formula; space group; case; experiment; method; computed energy band gap [eV]
Sc₂TiO₅; Cmcm; -; -; DD-r²SCANH; 5.76
CsLuSnS₄; P1̄; -; -; HSEsol; 2.47
wurtzite MgTe; P6₃mc; -; band gap 3.49 eV (β, wurtzite, direct); r²SCAN+rVV10; 3.15
SrC₆H; P6̄m2; -; -; r²SCAN; 0.00
BaPbV2O7; P21/c; start: r²SCAN; -; GW (G₀W₀@r²SCAN); 5.07
CeV₄O₁₂; P4/nbm; -; -; r²SCAN; 1.77
Sr₇LaPt₂; Cmmm; -; -; r²SCAN; 0.00
Ti₂InP; P6̄m2; -; -; r²SCAN; 0.00
Mg₅WC₄; Pmmn; -; -; r²SCANh; 2.17
Tl₂GeCl₆; Fm3̄m; -; -; HSE; 2.72
Rb₁₂Th₆Se₁₉; Cm; -; -; r²SCAN+rVV10; 2.36
Be₆Al₆C₃Se₅S₄; P4̄m2; -; -; r²SCAN; 1.62